DFT results

AlCd2AsS2 [R3m] / r²SCAN+rVV10 / V/N: 24.1 Å^3/atom
GaO (gallium monoxide) [Pnnm] / r²SCAN+rVV10, Reuss's bound at 300 K / r2SCAN Reuss-averaged bulk modulus at room temperature: 24.8 GPa
CrFe3O6 [Cm], transition: Curie / HSE06 fit to orders / Curie–Weiss temperature ΘCW from a spin-model fit to HSE06 energies of magnetic orders: -1066 K
FeMnF5 [Pnma] / r²SCAN+U / formation energy: -2.76 eV atom⁻¹
BeGe5Sb2 [P-4m2] / DFT-r2SCAN / incompressibility: 64 GPa
MnBr2 (manganese(II) bromide) [P-3m1] / r²SCAN+U+rVV10 / net magnetic moment μ: 0.00 μB per atom
LiLa2Cr3O12C2 [P-1] / DFT-r2SCAN / G: 36 GPa / Young's modulus (Y): 93 GPa
Al2C [Pa-3] / DFT-r2SCAN / V/N: 11.9 Å^3/atom
BiIn2Sr [P4/mmm] / DFT-r2SCAN / formation energy: -0.48 eV atom⁻¹
IrO3 (iridium trioxide) [Cmcm] / r²SCAN+rVV10 (remark: the magnetic order is undecided) / highest magnetic moment on any atom: 0.32 μ_B / saturation magnetic polarisation Js: 0.00 T / magnitude of the spin polarisation P at the Fermi energy: 0.00 % / energy of the lowest non-ferromagnetic order relative to the ferromagnetic state: -1.9 meV per magnetic atom
Co5TeO8 [R-3m] / r²SCAN+U+rVV10 / V/N: 11.1 Å^3/atom
Al3B [P-3m1] / DFT-r2SCAN / net magnetic moment μ: 0.00 μB per atom
Ti4Fe11O24 [Cc] / r²SCAN+U / D_calc: 4.65 g/cm3 / formation energy with respect to competing phases: 61 meV atom⁻¹
MoZrBa2O6 [P4/mmm] / DFT-HSE06 / V/N: 14.0 Å^3/atom
(1 1 2)-oriented GaKSe2 surface [I-4m2] / r²SCAN+rVV10 / surface formation energy: 0.49 J m⁻²
MgIBr [P3m1] / r²SCAN+rVV10 / net magnetic moment μ: 0.00 μB per atom
IrCo2Mn [P4/mmm] / DFT-r2SCAN / formation energy: -0.16 eV atom⁻¹
NaAlH4 (sodium alanate) [Imma] / DFT-HSE06 / calculated smallest direct band-gap energy Eg,dir: 6.17 eV
PdZnF6 [R-3] / DFT-HSE06 / calculated band gap: 3.87 eV
SnZn3O [Pm-3m] / r²SCAN+rVV10 / net magnetic moment μ: 0.00 μB per atom
AgCu3PO2 [P1] / r²SCAN+rVV10 / V/N: 12.8 Å^3/atom
PtY2O5 [P2_1/c] / DFT-r2SCAN / net magnetic moment μ: 0.00 μB per atom
Al9Co2Fe8Si [P4/m] / DFT-r2SCAN / net magnetic moment μ: 0.00 μB per atom
InVO4 [P-1] / DFT-HSE06 / calculated smallest direct band-gap energy Eg,dir: 3.77 eV